formula; space group; system; theory; remark; result
free-standing (011) slab of polar orthorhombic (Pca21) Hf0.5Zr0.5O2 with 8 cation layers; -; polar axis c, Hf and Zr in alternate planes, at -1.5% biaxial strain, bare; r2SCAN+rVV10; "not checked against measurements; it may have no barrier to the lower form; only metastable"; cation sublattice layer spacing L7–L8 (L1 at the positive face of the polarization P) 1.505 Å
the second intermediate in the aqueous oxidation of the Si-Ge bond of SiH(OH)2-GeH3 (a cluster model of SiGe) by H2O2 with HF; -; "3 further explicit waters, etchant at 1 mol/L, its parts already together, multistep oxidation; at this point: adduct"; B3LYP-D4/C-PCM; -; Si-Ge bond distance (bond to the leaving group) 2.402 Å
a-Ta2O5 functionalized with OH at 4.7 groups/nm²; -; "surface O atom (bonded to 2 Ta, and to Hf of the adsorbate; 1.7 Å below the adsorbate-free surface's top heavy atom) beside the adsorbed product of the step O-Hf(NEtMe)3* + H2O → O-Hf(NEtMe)2(OH)* + HNEtMe (earlier: Hf(NEtMe)4 binds at O-H and loses NEtMe as HNEtMe), coverage 0.79 per nm²"; PBEsol ΔSCF on r2SCAN+rVV10 geometries; "its lab check passed, but had no case like this; one small patch, and a learned potential made the glass; the surface is metastable, as it has a lower form; the product may have lower forms"; "BE(O 1s) relative to E_vac of the surface prior to adsorption (single-line experimental calibration) 535.20 eV; ΔBE(O 1s) vs. the substrate peak -0.14 eV"
Ru atom dissolved interstitially in amorphous GeSe; -; charge +2, Fermi level at mid-gap, mean over cells' lowest sites; PBEsol on r2SCAN geometries; "not checked against measurements; a learned potential made the glass; the glass settled further in some cells"; "solution energy relative to bulk Ru 0.04 eV; solution energy (atomic Ru reference) -7.73 eV"
non-crystalline In–Ga–Zn oxide with [In]:[Ga]:[Zn] = 2:3:1; -; Ga atom (bonded to 4 O at 1.82 to 1.90 Å), defect-free, quenched sample 3; LAK on r2SCAN geometries; "such values missed their lab check; a learned potential made the glass; the sign means little, as η is near 1"; C_Q (e²qQ/h) of ⁷¹Ga 12.7 MHz
β-Si3N4(0001) with 6.0 OH and 6.0 NH per nm²; -; etch step (*N)2(*NH)Si(OH) + HF(g) + NH3(g) → (*N)(*NH)SiF(OH) + *NH + NH3(g) (HF breaking the Si-N back bond (to *N), with NH3 as the proton's relay), 1.50 nm² cell; HSE06-D3(BJ)//r2SCAN+rVV10 with a CCSD(T) cluster correction; "not checked against measurements; a better way to the gas may need less; the surface is metastable, as it has a lower form"; E_des of the gaseous product 0.29 eV
Al3Ir; P63/mmc; free-standing (0001) slab, 1.16 nm thick,, 9 atomic layers, both faces Al-terminated and cut 1.32 Å above the next Al/Ir layer; DFT-r2SCAN; magnetic here, unlike the bulk, perhaps spuriously; g(EF), electronic density of states per atom at the Fermi level 0.201 states/(eV atom)
sapphire (aluminum oxide); -; pair made of a La substitutional on Al and a La substitutional on Al (LaAl–LaAl), in its lowest form at each charge; DD-r2SCAN; "the supercell may bias an open shell's anisotropy; not checked against measurements"; "change in formation energy per unit tensile biaxial strain in the (001) plane for charge state +1 with the Fermi level at the valence band maximum -1148 meV/%; strain derivative of the defect formation energy for uniaxial stress along [100] (tensile strain positive), charge state +1, EF at the VBM, minimum over defect orientations -464 meV/%; strain coefficient of the formation energy (tension positive) for uniaxial loading along [100] with free lateral relaxation, most positive over orientations, charge +1, Fermi level at EV -369 meV/%"
indium zinc oxide (amorphous, 2 In per 1 Zn); -; Zn atom (bonded to 4 O at 1.86 to 2.11 Å), defect-free, quenched sample 6; r2SCAN with semicore states; "such values missed their lab check; a learned potential made the glass"; C_Q (e²qQ/h) of ⁶⁷Zn -36.4 MHz
α-cristobalite SiO2(101) surface with 4.9 single silanol groups per nm²; -; "Zr atom (in C13H17O4Zr; bonded to O and 6 C, and to O of the surface) of the adsorbed product of the step O-Zr(MeCp)2(OMe)* + O3 → O-Zr(MeCp)(OMe)(MeCpO3)* (earlier: Zr(MeCp)2Me(OMe) binds at O-H and loses Me as CH4), coverage 0.61 per nm²"; PBEsol ΔSCF on r2SCAN+rVV10 geometries; "not checked against measurements; the product may have lower forms; less sure for a transition metal in a compound"; core-level Zr 3d5/2 binding-energy shift (relative to Zr bonded to O and 11 C in gaseous Zr(MeCp)2Me(OMe)) 1.32 eV
rearranged form of bare monoclinic ZrO2(001), after replacing 2.8 O per nm² by S; -; reaction O(surface) + H2S(g) → S(surface) + H2O(g), 1.07 nm² cell; rev-vdW-DF2//r2SCAN+rVV10; not checked against measurements; "mean energy change of the reaction on going from zero to this coverage -0.20 eV; mean reaction energy between 0.9 nm⁻² and this coverage -0.16 eV"
gallium zinc oxide (amorphous, 1 Ga per 1 Zn); -; "O atom (bonded to 2 Ga and 1 Zn; 3.03 Å from the defect) at interstitial H (charge -1; as H on metal; nearest metals Zn at 1.6 Å, Zn at 1.6 Å, Ga at 2.7 Å, Ga at 3.0 Å and Ga at 3.4 Å)"; DFT-r2SCAN; "not checked against measurements; a learned potential made the glass; usually not the lowest form at this charge; includes a lasting rearrangement of the glass; without the cell's charged background, about 0.2 eV higher per unit of positive charge; with the core hole its sign may differ"; "initial-state O 1s binding energy relative to the average for oxygen in the defect-free film -0.12 eV; initial-state ΔBE(O 1s) vs. the same atom without the defect 0.03 eV"
α-quartz germania; -; pair made of a P substitutional on Ge and a N substitutional on O (PGe–NO), in its lowest form at each charge; DFT-r2SCAN; "the pair may not be bound; the supercell may bias an open shell's anisotropy; not checked against measurements"; "lowest principal elastic dipole moment at charge +1 and EF = Ev (positive sign: defect expands the lattice) -3.1 eV; median eigenvalue of Pij for q = +1 and EF = Ev (positive = lattice expansion) -2.3 eV; largest principal value of the elastic dipole tensor in charge state +1 with the Fermi level at the VBM (positive for lattice expansion) -0.9 eV"
interstitial K near the a-SiO2/a-InGaZnO4 interface; -; 2.0 Å into the amorphous SiO2 from interface 2, bonded to 6 O at charge +1, Fermi level at the VBM of amorphous InGaZnO4, against bcc K; DFT-r2SCAN; "one site in one model; not checked against measurements"; defect formation energy E_f for q = +1 -4.24 eV
clean Si(100) surface with the p(2×2) buckled-dimer reconstruction; -; one impact of a neutral 25 eV F atom, incident along the normal, on a line that passes 1.79 Å from Si at the top and 0.84 Å from Si 1.4 Å below the top, slab at 0 K, depths below the host's highest atom, negative above it; r2SCAN molecular dynamics; one trajectory, not a mean; "kinetic energy of the projectile at t = 22.6 fs 16.98 eV; kinetic energy of the projectile at t = 24 fs 16.00 eV; kinetic energy of the projectile at t = 62.9 fs 8.04 eV; kinetic energy of the projectile at t = 183.7 fs 0.34 eV; kinetic energy of the projectile at t = 401.8 fs 0.41 eV; kinetic energy of the projectile at t = 560.2 fs 0.26 eV"
Al(N(CH3)2)Cl2/RuAl(110) (Al/Ru-terminated); -; -; RPBE//rev-vdW-DF2; the same calculation in rev-vdW-DF2 missed its lab check; "adsorption energy (negative values indicate binding) -1.09 eV; reaction energy of formation from solid aluminum and the gases CH4, NH3, HCl and H2 -1.07 eV"
Mn atom dissolved interstitially in amorphous HfSiO4; -; charge 0, mean over cells' lowest sites; r2SCAN+rVV10 on r2SCAN geometries; "not checked against measurements; a learned potential made the glass"; "solution energy relative to bulk Mn 0.79 eV; solution energy (atomic Mn reference) -2.66 eV"
non-crystalline In–Ga–Zn oxide with [In]:[Ga]:[Zn] = 2:1:3; -; "In atom (with a share of the trapped electrons; neighbours O at 2.08, 2.12 and 2.31 Å; nearest metal Zn at 2.61 Å; 1.79 Å from the defect) at an O vacancy holding one H (charge -1; as H on metal; the missing O was bonded to 2 In and 2 Zn; nearest metals Zn at 1.7 Å, In at 1.8 Å, Zn at 2.0 Å, In at 2.4 Å and In at 3.5 Å)"; HSE06 on r2SCAN geometries; "such values missed their lab check, which had only other elements; a learned potential made the glass; it may ionize in a larger cell; metals trap two of the electrons, and in HSE06 such forms are almost never as stable as charge +1"; "C_Q(¹¹⁵In) -459 MHz; EFG tensor asymmetry 0.60"
tungsten disilicide (WSi2); I4/mmm; 0.2 at.% excess Si; r2SCAN + transition-state theory with r2SCAN vibrations; "this method missed its lab check on diffusion in compounds; a lower path may exist; may not be converged with the cell's size"; "activation energy for net-transport (non-tracer) diffusion of whole formula units in the basal plane at 300 °C 5.45 eV; base-10 logarithm of the in-plane (basal) formula-unit diffusion coefficient for net, non-tracer transport, in cm²/s, at 100 °C -76.5; base-10 logarithm of the in-plane (basal) formula-unit diffusion coefficient for net, non-tracer transport, in cm²/s, at 300 °C -50.8; base-10 logarithm of the in-plane (basal) formula-unit diffusion coefficient for net, non-tracer transport, in cm²/s, at 400 °C -43.7; basal-plane Arrhenius prefactor of the formula-unit diffusivity for net mass transport, non-tracer 0.001 cm²/s; diffusional activation volume, net transport of stoichiometric formula units rather than tracer, in-plane (basal) -0.24 atomic volumes"
nitrided SiO2 film on the polar 4H-SiC surfaces; -; "Si atom (bonded to 4 O at 1.59 to 1.66 Å; 2.4 Å from the defect's centre; 3.1 Å into the amorphous SiO2 from the interface at the C face (000-1) of 4H-SiC) at an O vacancy (charge +1; spin moment 1 μB; 5.4 Å into the amorphous SiO2 from the interface at the C face (000-1) of 4H-SiC) in a stack"; r2SCAN ΔSCF on HSE06 geometries; "atoms' shifts narrowly missed their lab check; one small model of the interface; the mean of any spin-split line; the carrier is trapped on other atoms nearby; the frozen core made Si's shifts 12% too large in test molecules"; change in the same atom's Si 2p binding energy on introducing the defect 0.11 eV
InAlP2:Zn (P-4m2, [Zn] = 6.8×10²⁰ cm⁻³, 6.25% of In sites); -; ordered alloy, periodic array of neutral dopants, at the undoped r2SCAN lattice, no spin-orbit coupling; DFT-r2SCAN; not checked against measurements; "height of the conduction valley at 0.21 of the Γ-to-Z distance above the conduction band minimum in the pristine host 0.134 eV; variation with doping of Ec − E_CBM for the valley at 0.21 of the way from Γ to Z -0.010 eV; ER − Ec in the undoped host 0.267 eV; change on doping in the energy of the conduction valley at R relative to the band edge -0.013 eV"
cleavage of the Ta–O bond by aqueous OH⁻ in the TaO(OH)2-OTaO(OH)2 cluster model of Ta2O5; -; 1 further explicit water, etchant at 1 mol/L, hydrolysis; LC-ωPBE-D3(BJ)/SMD//B3LYP-D4; "this method missed its lab check; includes the metal's uptake of water; the metal may hold too few waters; with so few waters the separated reactants lie too high, so the etchant seems too reactive; forms with a further bridge, which can be much lower, were left out"; "ΔG(separated reactants → reactant complex) at 25 °C -113.6 kJ mol⁻¹; transition-state Gibbs energy with respect to the separated reactants (Ta–O scission, 25 °C) -64.5 kJ mol⁻¹; G(product complex) − G(separated reactants) at 25 °C -66.5 kJ mol⁻¹"
molybdenum disilicide (MoSi2); I4/mmm; (001) cleavage through a layer of substitutional Sc on Mo sites, C11b structure, 2.44 Sc per nm² or 1 per 4 primitive cells of the plane, neutral cell, cut between atomic planes 1.33 Å apart, with Si outermost on both sides, with Sc on the relaxed surface after cleaving; DFT-r2SCAN; -; work function (of the face with Sc) 4.39 eV
a Si vacancy near the interface of HfO2/SiO2 on Si(001); -; 1.7 Å into the Si from interface 1, the upper (001) face of Si against SiO2, at a site bonded to 4 Si; DFT-HSE06; "one site in one model; shallow levels aren't counted; a nearby site is lower; a lower state of another sort isn't counted; the defect moves or rebonds away from this site; includes a wider rearrangement of the stack"; "most stable defect charge state with the Fermi energy at the top of the silicon valence band 1 e; stable charge state with the Fermi level at the conduction band minimum of Si -1 e"